Task: estimate the HSE06 on r2SCAN geometries result for an O atom (bonded to 2 Ga and 1 Zn; 3.43 Å from the defect) at an O vacancy (charge +2; the missing O was bonded to 1 Ga and 2 Zn; nearest metals Zn at 1.9 Å, Zn at 2.0 Å, Ga at 2.2 Å, Zn at 3.3 Å and Ga at 3.5 Å) in amorphous InGaZnO4 with a low mass density of 5.24 g cm⁻³ (remark: such values missed their lab check; a learned potential made the glass).
Answer: ¹⁷O quadrupole coupling constant (C_Q) 4.27 MHz